First-principles data

With WC, we obtain for orthorhombic Zn<sub>2</sub>AlNO<sub>2</sub> in Cmc2<sub>1</sub>, no. 36 an electron effective mass m* of 0.24 m₀.